[GGA-PBEsol] AlB2-type ZrB2 (space group P6/mmm): electronic density of states near the Fermi level (within about 0.4 eV) = 0.102 states/eV per atom
[r²SCAN] Hf4GeSi (space group P4/mcc) (remark: doubtful): electronic density of states near the Fermi level (within about 0.4 eV) = 0.362 states/eV per atom